We ran PBEsol, harmonic on NdZnSbO (space group P4/nmm) and found that its mean force constant of Sb by PBEsol is 103 N/m.

We ran anisotropic Eliashberg theory in PBEsol on RaAcAu3Pb intermetallic (space group P3m1) and found that its superconducting temperature by anisotropic Eliashberg theory is 0.2 K.

When Ti2Pd3 intermetallic (space group Cmcm) is calculated with DFT (r2SCAN), the width of the hyperbolic range of photon energy is 0.00 eV, the chroma C* is 3, the lightness L* is 75, the redness a* is -3, the yellowness b* is 1 and the least plasma energy over polarisations is 2.70 eV.

We ran DFT (r2SCAN) on AgGa(SeO3)2 (space group P-3m1) (temperature: 300) and found that its lattice thermal conductivity in its best direction at 300 K by the Boltzmann equation in r2SCAN is 1.81 W/(m K), its lattice thermal conductivity in its worst direction at 300 K by the Boltzmann equation in r2SCAN is 0.54 W/(m K), its ratio of the best direction's lattice thermal conductivity to the worst's at 300 K by the Boltzmann equation in r2SCAN is 3.34, its mean lattice thermal conductivity with one isotope of each element at 300 K by the Boltzmann equation in r2SCAN is 1.39 W/(m K), its mean width of the phonons, as a share of their frequency, at 300 K by the Boltzmann equation in r2SCAN is 7.6 % and its share of the lattice thermal conductivity that is tunnelling between modes at 300 K by the Boltzmann equation in r2SCAN is 23 %.

When NaCa3SbTe5 (space group Cm) (start: r²SCAN) is calculated with GW (G₀W₀@r2SCAN), the calculated band gap is 2.12 eV.

We ran r2SCAN+rVV10 on KNaMg2H3F3 (space group R-3m) and found that its calculated band gap is 4.26 eV.

When the calcium titanium tin oxide Ca2TiSnO6 (space group R3) is calculated with DD-r2SCANH with spin-orbit coupling, the excess of the least direct gap over the band gap by DD-r2SCANH is 0.02 eV.

We ran rev-vdW-DF2 on Li13Cu4Cl9 (space group Cmmm) and found that its density is 2.64 g/cm³ and its states at Fermi level is 0.10 per eV per atom.